* zinc-blende SiGe, boron–antimony complex (B_Si–Sb_Si), ordered alloy phase, net charge 0: r2SCAN (remark: such values missed their lab check; one k-point can split like atoms by about 0.3 eV) Si 2p core-electron binding energy shift ΔCEBE referenced to defect-free bulk (initial-state model, mean of 4 atoms at a distance of 5.1 Å from the defect centre) -0.10 eV, initial-state ΔBE(Si 2p) vs. defect-free crystal (single atom at r = 5.8 Å from defect center) -0.12 eV, initial-state ΔBE(Si 2p) vs. defect-free crystal (single atom at r = 6.0 Å from defect center) 0.12 eV
* 4H-silicon carbide, oxygen–titanium complex (O_C–Ti_Si), 4H structure, charge state 0, at the carbon site coordinated by 4 Si at 1.88 to 1.90 Å and the silicon site coordinated by 4 C at 1.88 to 1.89 Å: r2SCAN (remark: such values missed their lab check; the ground state's spin is unsure) Si 2p core-electron binding energy shift ΔCEBE referenced to defect-free bulk (initial-state model, mean of 2 atoms at a distance of 2.3 Å from the defect centre) 0.67 eV, initial-state ΔBE(C 1s) vs. defect-free crystal (single atom at r = 2.4 Å from defect center) -0.36 eV, initial-state ΔBE(Si 2p) vs. defect-free crystal (single atom at r = 2.4 Å from defect center) -0.55 eV, C 1s core-electron binding energy shift ΔCEBE referenced to defect-free bulk (initial-state model, mean of 2 atoms at a distance of 2.7 Å from the defect centre) -0.30 eV, initial-state ΔE_B(C 1s) w.r.t. perfect crystal (avg. of 2 atoms at r = 3.1 Å from defect center, lower-valued of 2 site types at this r) -0.10 eV, carbon 1s initial-state chemical shift in binding energy, referenced to the perfect lattice and averaged over the 2 atoms in the higher-valued of 2 distinct sets lying 3.1 Å from the centre of the defect 0.44 eV
* diamond cubic Si (Fd-3m), Pt on Si's site next to interstitial Na, charge -1: r2SCAN (remark: such values missed their lab check; the ground state's spin is unsure; one k-point can split like atoms by about 0.3 eV; the frozen core may make Si's shifts 10 to 20% too large) Si 2p core-electron binding energy shift ΔCEBE referenced to defect-free bulk (initial-state model, mean of 2 atoms at a distance of 2.1 Å from the defect centre) -0.41 eV, initial-state ΔBE(Si 2p) w.r.t. perfect crystal (one atom at r = 3.1 Å from defect center, 3rd highest value of 3 site types at this r) -0.49 eV, ΔE_B(Si 2p) relative to the perfect crystal (initial state, mean of 2 atoms 3.1 Å from the defect centre, 2nd highest value among 3 kinds of site there) -0.25 eV, initial-state Si 2p core-level binding energy shift relative to pristine bulk, averaged over 2 atoms at 3.1 Å from the defect center (highest value among 3 inequivalent site types at that distance) -0.16 eV, initial-state ΔBE(Si 2p) vs. defect-free crystal (single atom at r = 3.2 Å from defect center) -0.81 eV, Si 2p core-electron binding energy shift ΔCEBE referenced to defect-free bulk (initial-state model, mean of 2 atoms at a distance of 3.5 Å from the defect centre) 0.04 eV